Computed values

Q: What does HSE give for an O vacancy near the interface of amorphous Al2O3 on amorphous InGaZn4O7 (5.1 Å into the amorphous Al2O3 from interface 2, total charge 0, reaction: the O vacancy + H2 → 2 H on its cations) (remark: one path at one site in one model; not checked against measurements)?
A: The EFS − E(site⁰) − E(H₂, gas) is -0.76 eV.

Task: estimate the r²SCAN result for an O vacancy near the interface of amorphous HfO2 on amorphous InGa3Zn2O8 (0.2 Å into the amorphous HfO2 from interface 1, total charge 0, reaction: the O vacancy + H2 → 2 H on its cations) (remark: one path at one site in one model; the products have a lower arrangement; not checked against measurements).
Answer: EFS − E(site⁰) − E(H₂, gas) 0.39 eV

Task: estimate the r²SCAN+rVV10 result for regular indium-oxygen bond near the interface of amorphous Al₂O₃ on amorphous In₃GaZn₂O₈ (1.7 Å into the amorphous In3GaZn2O8 from interface 1, total charge 0, reaction: In-O + H2 → In-H + H-O) (remark: one path at one site in one model; may include a change elsewhere in the stack; the end is hardly a minimum; not checked against measurements).
Answer: EFS − E(site⁰) − E(H₂, gas) 1.25 eV

Q: What does r²SCAN+rVV10 give for near-interface oxygen vacancy in a-SiO₂/a-InGaZnO₄, structural model 2 (1.3 Å into the amorphous InGaZnO4 from interface 2, total charge 0, reaction: the O vacancy + H2 → 2 H on its cations) (remark: one path at one site in one model; an end point may not be fully relaxed; not checked against measurements)?
A: The EFS − E(site⁰) − E(H₂, gas) is 0.16 eV.